Calculated properties

r²SCAN+rVV10 predicts that Tl3Nd2NpS6 [C2/m] has a magnitude of the Np spin magnetic moment with spin-orbit coupling, excluding 4f moments of 3.45 μ_B.